First-principles data

formula  symmetry  case  method  remark  axial ⁹¹Zr hyperfine coupling b (A∥ = a + 2b) [MHz]
monoclinic ZrO2  P2_1/c, #14  nitrogen substituting for oxygen complexed with yttrium substituting for zirconium, charge +3, spin 1/2, on the O site with 3 Zr at a mean 2.09 Å, about C1 symmetry, nucleus: Zr with 6 O at 2.07 to 2.20 Å and 1 N at 2.42 Å, 2.42 Å from the atom with the most spin  r²SCAN on HSE06 geometries  the isotropic part lacks core polarization; in a test radical the isotropic part was over 25% off the all-electron value  0.77
ordered Hf0.5Zr0.5O2  Pc, #7  lanthanum substituting for hafnium complexed with an oxygen vacancy, polar orthorhombic phase, Hf and Zr in alternate (001) planes, charge -2, spin 1/2, on the O site with 2 Hf and 1 Zr at a mean 2.11 Å, about C1 symmetry, nucleus: Zr with 7 O at 2.04 to 2.33 Å, 6.19 Å from the atom with the most spin  DD-PBE0 on HSE06 geometries  hardly checked against measurements for such a metal; the orbital term is left out, and may be large; the isotropic part lacks core polarization  -3.30